We ran optB88-vdW//rev-vdW-DF2 on the elementary reaction in which adsorbed [CH3][N]1[Si]2[N]([CH3])[C]12[CH3] forms adsorbed cyclo[C(CH3)N(CH3)SiN(CH3)] on Ru(10-11) (remark: the same calculation in rev-vdW-DF2 missed its lab check; a bond is so stretched that an adsorbate may be little more than its pieces; further bonds break past the saddle) and found that its activation energy from the adsorbed reactant is 0.18 eV.
We ran RPBE//rev-vdW-DF2 on the bond-breaking step CH3CH2I* → C2H5* + I* on bromine-precovered molybdenum (110), 5.3 Br nm⁻² (1.12 nm² cell) (remark: the layer rearranges into a higher form than its reference, and a lower one may exist; the reactant is unbound in this method, so this means little) and found that its activation energy from the adsorbed reactant is 0.61 eV.
When the reaction N2H4* → 2 NH2* on Rh(111) precovered with 1.9 (MeCp) per nm² (1.57 nm² cell) is calculated with optB88-vdW//rev-vdW-DF2 (remark: the same calculation in rev-vdW-DF2 missed its lab check on clean surfaces' barriers), the activation energy from the adsorbed reactant is 0.37 eV and the reverse activation energy relative to the separately adsorbed products is 1.74 eV.
We ran optB88-vdW//rev-vdW-DF2 on the reaction CH3OH* → CH3O* + H* on Ir(211) precovered with 9.1 CO per nm² (1.09 nm² cell) (remark: the same calculation in rev-vdW-DF2 missed its lab check on clean surfaces' barriers) and found that its activation energy from the adsorbed reactant is 0.83 eV, its reverse activation energy relative to the separately adsorbed products is 0.37 eV and its ΔΔE_TS (covered − clean, each vs. gas phase) is 0.52 eV.
When cleavage of NiCl2* into NiCl* and Cl* on NiAl(110) with Al/Ni termination and 7.5 preadsorbed Cl per nm² (0.94 nm² cell) is calculated with rev-vdW-DF2 (remark: this method missed its lab check on clean surfaces' barriers; an adsorbed state may be short-lived; the saddle has no imaginary mode on a rigid slab; the layer rearranges into a higher form than its reference, and a lower one may exist), the activation energy from the adsorbed reactant is 0.34 eV.
When the reaction CO* → C* + O* on Al/Ru-terminated RuAl(110) is calculated with RPBE//rev-vdW-DF2, the activation energy from the adsorbed reactant is 2.13 eV and the transition-state level on the energy profile, with the gas-phase reactant as zero is 0.23 eV.
When the reaction Al(CH3CH(CH2)CH3)2(dmap)* → Al(CH3CH(CH2)CH3)(dmap)* + CH3CH(CH2)CH3* on Al/Cu-terminated η2-CuAl(001) (axes b < c < a) (dmap: 1-dimethylamino-2-propoxide) is calculated with rev-vdW-DF2 (remark: this method missed its lab check), the activation energy from the adsorbed reactant is 0.25 eV and the transition-state level on the energy profile, with the gas-phase reactant as zero is -2.04 eV.
We ran optB88-vdW//rev-vdW-DF2 on the reaction Co(Me-amd)2* → Co(Me-amd)* + Me-amd* on Si-terminated CoSi2(111) precovered with 16.1 Si per nm² (1.49 nm² cell, Me-amd: N,N'-dimethylacetamidinate) (remark: the same calculation in rev-vdW-DF2 missed its lab check on clean surfaces' barriers; the saddle has no imaginary mode on a rigid slab) and found that its activation energy from the adsorbed reactant is 0.75 eV and its transition-state level on the energy profile, with the gas-phase reactant as zero is -3.20 eV.